Simulation summary

According to PBEsol, a neutral missing titanium atom (site 4 of 4) in Ti₉HfGe₆ (space group P312) (32-atom host supercell) has a DOS within ~0.4 eV of E_F of 0.767 states/eV per atom.
At the r²SCAN+SOC level, Ti3TaNb3C7 (space group R3m) shows a DOS within ~0.4 eV of E_F of 0.290 states/eV per atom.